compound; space group; case; theory; result
WN; No. 186; +0.8% isotropic strain within the (0001) plane; r²SCAN; "DOS near EF (about ±0.4 eV) 0.351 states/eV per atom; mean in-plane stress (negative in compression) 5.025 GPa"
Ca₂Cu₆P₅; No. 139; -2.4% equibiaxial strain in (001), other strain components zero; r²SCAN+D3(BJ); DOS near EF (about ±0.4 eV) 0.182 states/eV per atom
Zr₉Pd₁₁; No. 87; at a pressure of 16 GPa; LDA; DOS near EF (about ±0.4 eV) 0.864 states/eV per atom
TaMn₂In; No. 123; magnetic ordering: ferromagnetic; GGA-PBEsol; "DOS near EF (about ±0.4 eV) 0.952 states/eV per atom; electron spin polarization in an energy window around EF -31.20 %; maximum local spin moment 1.562 μ_B"
TaNiGe; No. 62; -; OFR2; DOS near EF (about ±0.4 eV) 0.546 states/eV per atom
TaNb₂Ni₂Al₇; No. 8; -; rMS-RPBEl; DOS near EF (about ±0.4 eV) 0.596 states/eV per atom
BaSrCuO2F2; Cmcm; -; r²SCAN+rVV10; DOS near EF (about ±0.4 eV) 0.113 states/eV per atom
C₂₆H₁₂Br₄GaS₁₄; No. 11; -; r²SCAN; DOS near EF (about ±0.4 eV) 0.054 states/eV per atom
HgInGa4Se8; P-42m; +1% biaxial strain in the (001) plane, other dimensions held; LDA; DOS near EF (about ±0.4 eV) 0.258 states/eV per atom
Co3Au3Sn2; Pm; -2% uniaxial strain along [010]; GGA-PBEsol; "DOS near EF (about ±0.4 eV) 1.010 states/eV per atom; maximum local spin moment 1.139 μ_B; energy relative to the unstrained structure 1.507 meV per atom; uniaxial stress (+ tensile, − compressive) -1.413 GPa"
CoNiAlSi₂; No. 8; -; r²SCAN; "DOS near EF (about ±0.4 eV) 0.222 states/eV per atom; ΔE vs. P2/c order 4.616 meV per atom"
Sr₃Au₂Sn₃Pb; No. 1; P1-ordered, unlike-pair fraction 50%; optB88-vdW; DOS near EF (about ±0.4 eV) 0.394 states/eV per atom